compound & space group & method & result \\
\hline
Y₃Pd₃CdIn₂ & Amm2 & PET-OMat-S (machine-learned potential) & K0 81 GPa \\
TaMo2N3 & R32 & optB88-vdW & DOS within ~0.2 eV of EF 0.525 states/eV per atom \\